Computed values

According to r2SCAN+rVV10, adsorbed WF6 on unpassivated Ge(100) with a p(2×2) buckled-dimer reconstruction (molecular adsorption, coverage 0.78 nm⁻²) (remark: partly dissociated, with a bond stretched by over 18%) has a shortest W(adsorbate)-Ge(surface) bond length of 2.71 Å, a shortest F(adsorbate)-Ge(surface) bond length of 1.91 Å and a largest adsorption-induced change in W-F bond length of 0.404 Å.